Mg2GeSiN4 in I-4 / PBEsol / effective mass of electrons: 0.35 mₑ
PbCd4Se5 in Imm2 / GAM / effective mass of electrons: 0.84 mₑ
Zn2SnSiO6 in R3 / PBEsol / effective mass of electrons: 0.25 mₑ
Rb2NaRhI6 in P-3m1 / r2SCAN+D3(BJ) (remark: doubtful) / effective mass of electrons: 0.77 mₑ
Cu6TaVTe8 in P-4m2 / v2-sregTM / effective mass of electrons: 1.30 mₑ
CaCd3F4Cl4 in Pm / HSE06+D3(BJ) / effective mass of electrons: 0.44 mₑ
Ag2Li2ZrO4 in C2/m / r2SCAN+D3(BJ)-ATM / effective mass of electrons: 0.46 mₑ
LiYSe2 in P-3m1 / WC / effective mass of electrons: 0.53 mₑ
HgPb3Se3Te in R3m / mBEEF / effective mass of electrons: 0.17 mₑ
NaAg3TiS4 in P-43m / LDA / effective mass of electrons: 0.54 mₑ
AuAgF6 in P312 / LDA / effective mass of electrons: 1.01 mₑ
KVI3 in P6_3/mmc / r²SCAN (remark: not the ground state) / effective mass of electrons: 2.28 mₑ
Ba2AuP in R3m / r²SCAN / effective mass of electrons: 0.44 mₑ
InPO4 in I4_1/amd / vdW-DF / effective mass of electrons: 0.36 mₑ
Cu2HgSnTe3Se in Cm / HISS (remark: doubtful) / effective mass of electrons: 0.08 mₑ
CuAgAl2O4 in P-6m2, 1 + 1 superlattice / WC / effective mass of electrons: 0.69 mₑ
CsAgSiC in Ama2 / r²SCAN / effective mass of electrons: 0.41 mₑ
InGa5NPAs4 in Pmm2 / HSE06 / effective mass of electrons: 0.07 mₑ
NbVO5 in P4/nmm / PBEsol (remark: doubtful) / effective mass of electrons: 0.93 mₑ
HgBe2SSe2 in P3m1 / MS-B86bl / effective mass of electrons: 0.16 mₑ
MgThN2 in Pmmn / revTPSS / effective mass of electrons: 0.32 mₑ
BaCdO2 in P3_121 / optPBE-vdW / effective mass of electrons: 0.42 mₑ
Al2S2Se in C2/m / r2SCAN+D3(BJ) / effective mass of electrons: 0.59 mₑ
Ag2PdF3Br in Amm2 / r²SCAN / effective mass of electrons: 0.90 mₑ
MgLi2SiSe4 in Pmn2_1 / PBEsol / effective mass of electrons: 0.25 mₑ
KCu3O2 in P2 / r²SCAN / effective mass of electrons: 1.15 mₑ
Rb2TlInBr4 in P2/m / r²SCAN / effective mass of electrons: 0.45 mₑ
BeCdSn2P4 in I-4 / r²SCAN (remark: doubtful) / effective mass of electrons: 0.25 mₑ
Ca2CdZnTe2Se2 in Pmm2 / PBEsol+D3(BJ)+SOC / effective mass of electrons: 0.18 mₑ
MgHgS2 in R-3m / SG4 / effective mass of electrons: 0.27 mₑ
Sc3In3Ga2N8 in P2/m / LDA (remark: doubtful) / effective mass of electrons: 0.39 mₑ
CaHg2Zn2Se5 in I-4m2 / TASK / effective mass of electrons: 0.17 mₑ